Calculated properties

When a Cl-on-O substitution (site 3 of 4) in K6Si2O7 (#14) (1 in 14) is calculated with DFT-r2SCAN, the substitutional energy is 3.98 eV.